{"compound": "orthorhombic Cr1 Ir2 Rh1", "space_group": "No. 38", "method": "DFT-r2SCAN", "formation enthalpy [eV per atom]": -0.2}
{"compound": "orthorhombic Co1 Fe14 Si1", "space_group": "No. 65", "method": "DFT-r2SCAN", "mean atomic volume [Å³ per atom]": 12}
{"compound": "cubic ordered GaSb0.25As0.75", "space_group": "No. 215", "method": "r2SCAN+rVV10", "asymmetry parameter η of the As EFG tensor": 0.00, "absolute value of the nuclear quadrupole coupling constant of arsenic [MHz]": 19.5, "As NQR frequency ν_NQR (highest line) [MHz]": 9.73}
{"compound": "tetragonal La4 Pt1", "space_group": "No. 87", "method": "DFT-r2SCAN", "total magnetic moment per atom [Bohr magnetons per atom]": 0.0}
{"compound": "tetragonal Ag5 Ga2 Mg1", "space_group": "No. 139", "method": "DFT-r2SCAN", "principal component of the electric field gradient at the magnesium site [×10²¹ V/m²]": -0.26, "asymmetry parameter η of the Mg EFG tensor": 0.00, "absolute value of the nuclear quadrupole coupling constant of magnesium [MHz]": 1.27, "Mg NQR frequency ν_NQR (highest line) [MHz]": 0.380, "principal component of the electric field gradient at the gallium site [×10²¹ V/m²]": -2.76, "asymmetry parameter η of the Ga EFG tensor": 0.44}
{"compound": "cubic Ga1 S8 Ti4", "space_group": "No. 216", "method": "DFT-r2SCAN", "average Bader charge of Ga [e]": 1.33, "average Bader charge of Ti [e]": 1.76, "average Bader charge of S [e]": -1.05}
{"compound": "NdNi2Bi2", "space_group": "P4/nmm", "method": "DFT-r2SCAN", "number of 5d electrons per neodymium atom in filled states": 2.3, "occupied Nd 5d band center relative to the Fermi level [eV]": -2.38, "number of 3d electrons per nickel atom in filled states": 9.0, "occupied Ni 3d band center relative to the Fermi level [eV]": -1.72, "number of 6s electrons per bismuth atom in filled states": 1.7, "occupied Bi 6s band center relative to the Fermi level [eV]": -11.66}
{"compound": "monoclinic Ag1 Au1 Cs4 I2", "space_group": "No. 10", "method": "r2SCAN+rVV10", "mean atomic volume [Å³ per atom]": 53}
{"compound": "Pt2CuAg", "space_group": "R-3m", "method": "DFT-r2SCAN", "Pt–Cu nearest-neighbor distance [Å]": 2.62, "minimum Ag–Ag interatomic distance [Å]": 2.76}
{"compound": "monoclinic Cs2 Cu2 F7", "space_group": "No. 12", "method": "DFT-r2SCAN", "average Bader charge of Cs [e]": 0.94, "average Bader charge of Cu [e]": 1.50, "average Bader charge of F [e]": -0.69}
{"compound": "Mg6PdAg2", "space_group": "P-3m1", "method": "DFT-r2SCAN", "interband ε2 at 0.5 eV": 55, "interband ε2 at 0.75 eV": 18, "interband ε2 at 1 eV": 10, "interband ε2 at 1.25 eV": 14, "interband ε2 at 1.5 eV": 20, "interband ε2 at 2 eV": 21}
{"compound": "CaIn(BO3)2", "space_group": "R-3", "method": "DFT-r2SCAN", "principal component of the electric field gradient at the oxygen site [×10²¹ V/m²]": 4.44, "asymmetry parameter η of the O EFG tensor": 0.80, "absolute value of the nuclear quadrupole coupling constant of oxygen [MHz]": 2.75, "O NQR frequency ν_NQR (highest line) [MHz]": 0.752}
{"compound": "monoclinic Na1 P2 S6 Sb1", "space_group": "No. 4", "method": "DFT-r2SCAN", "conduction-band effective mass [m0]": 3.50}
{"compound": "YbFe4Sb12 skutterudite", "method": "DFT-r2SCAN", "logarithmic derivative of the magnetic moment with respect to volume": 3.86, "bulk modulus B [GPa]": 73.4}
{"compound": "monoclinic O1 Pa1 Rb1 S2", "space_group": "No. 11", "method": "r2SCAN+rVV10 shifted to the HSE06 gap", "direct absorption edge (α = 1 μm⁻¹) [eV]": 3.62, "theoretical energy difference ΔE (absorption onset minus band gap) [eV]": 0.15, "direct absorption edge (α = 10 μm⁻¹) [eV]": 3.70, "absorption coefficient at 589 nm from direct transitions [per μm]": 0.00, "limiting efficiency of a 0.5-micrometre-thick solar cell based on the direct absorption spectrum [%]": 0.9}
{"compound": "Hf2ZrTi3N6", "space_group": "C2/m", "method": "DFT-r2SCAN", "density of states at the Fermi level [per eV per atom]": 0.38}
{"compound": "hexagonal Al3 Mg2 Pd1", "space_group": "No. 194", "method": "DFT-r2SCAN", "average QTAIM atomic volume of Mg [Å3]": 6.4, "average QTAIM atomic volume of Pd [Å3]": 35.4, "average QTAIM atomic volume of Al [Å3]": 18.1}
{"compound": "cubic Na3SbSe4", "space_group": "No. 217", "method": "r2SCAN+rVV10", "bandgap pressure coefficient αP [meV/GPa]": -59.5, "theoretical band gap volume deformation potential [eV]": 1.44, "theoretical volume deformation potential of the minimum direct band gap [eV]": 1.44, "bulk modulus B [GPa]": 24.2}
{"compound": "rhombohedral B6 Gd1 H3 O12", "space_group": "No. 161", "method": "DFT-HSE06", "theoretical minimum direct energy gap [eV]": 7.95}
{"compound": "tetragonal Cr1 Fe1 V2", "space_group": "No. 123", "method": "DFT-r2SCAN", "bulk modulus [GPa]": 122}
{"compound": "cubic Mo1 Nb1 Ti2", "space_group": "No. 216", "method": "DFT-r2SCAN", "average Bader charge of Ti [e]": 0.88, "average Bader charge of Nb [e]": -0.18, "average Bader charge of Mo [e]": -1.58}
{"compound": "monoclinic Cu5 In1", "space_group": "No. 12", "method": "DFT-r2SCAN", "ħω_p (intraband, unscreened) [eV]": 8.91, "smallest principal value of unscreened ħω_p [eV]": 8.76, "lowest volume plasmon energy Ep [eV]": 11.16, "plasmonic quality factor −ε1/ε2 at 633 nm": 4.5, "total solar absorptance of an opaque surface [%]": 19, "daylight transmission at 10 nm thickness [%]": 54}
{"compound": "tetragonal Cu1 Ge1 In1 S4", "space_group": "No. 82", "method": "DFT-r2SCAN", "bandgap pressure coefficient αP [meV/GPa]": 60.6, "theoretical band gap volume deformation potential [eV]": -2.62, "theoretical volume deformation potential of the minimum direct band gap [eV]": -2.62, "bulk modulus B [GPa]": 43.3}
{"compound": "tetragonal Ag1 Ir3 Sc4", "space_group": "No. 123", "method": "DFT-r2SCAN", "C_abs/V of a small sphere in water (400–700 nm) [μm²/μm³]": 22, "C_abs/V of a small sphere in water (700–1350 nm) [μm²/μm³]": 4.4}
{"compound": "AuCl", "space_group": "P42/ncm", "method": "r2SCAN+rVV10", "mean atomic volume [Å³ per atom]": 24}
{"compound": "monoclinic Nb2 Rh1 Si2", "space_group": "No. 12", "method": "DFT-r2SCAN", "Drude plasma energy ħΩ_p [eV]": 2.52, "root mean square (RMS) electron velocity on the Fermi surface [×10⁵ m/s]": 3.37, "electrical resistivity times electron MFP [×10⁻¹⁶ Ω m²]": 27.9, "lowest free-carrier plasma energy [eV]": 2.32, "max. plasma freq. [eV]": 2.74, "ρ × λ (best axis) [×10⁻¹⁶ Ω m²]": 24.1}
{"compound": "rhombohedral Bi1 In2 O6 Zn1", "space_group": "No. 146", "method": "DFT-r2SCAN", "bandgap pressure coefficient αP [meV/GPa]": -2.0, "theoretical band gap volume deformation potential [eV]": 0.30, "theoretical volume deformation potential of the minimum direct band gap [eV]": -0.34, "logarithmic derivative of the magnetic moment with respect to volume": 0.25, "bulk modulus B [GPa]": 151}
{"compound": "monoclinic In1 Ir1 La1", "space_group": "No. 12", "method": "DFT-r2SCAN", "density of states at the Fermi level [per eV per atom]": 0.42}
{"compound": "monoclinic C8H8ClNO2", "space_group": "No. 4", "method": "r2SCAN+rVV10", "absolute value of the nuclear quadrupole coupling constant of chlorine [MHz]": 69.2, "Cl NQR frequency ν_NQR (highest line) [MHz]": 34.6}
{"compound": "orthorhombic Sb1 Sn1", "space_group": "No. 63", "system": "119Sn Mössbauer effect", "method": "r2SCAN+rVV10", "Sn Mössbauer isomer shift with respect to CaSnO3 or SnO2 [mm/s]": 2.40, "tin quadrupole splitting Δ [mm/s]": -0.53, "principal component of the electric field gradient at the tin site [×10²¹ V/m²]": 6.04, "asymmetry parameter η of the Sn EFG tensor": 0.62}
{"compound": "monoclinic Fe3 Ni1 P4", "space_group": "No. 6", "method": "DFT-r2SCAN", "average Bader charge of Fe [e]": 0.45, "average Bader charge of Ni [e]": 0.22, "average Bader charge of P [e]": -0.39}
{"compound": "rhombohedral Ce1 Te2 Tl1", "space_group": "No. 166", "method": "r2SCAN+rVV10", "number of 5s electrons per tellurium atom in filled states": 1.7, "barycentre of the filled part of the Te 5s band referenced to the valence band edge Ev [eV]": -10.63, "number of 5p electrons per tellurium atom in filled states": 4.5, "barycentre of the filled part of the Te 5p band referenced to the valence band edge Ev [eV]": -2.14}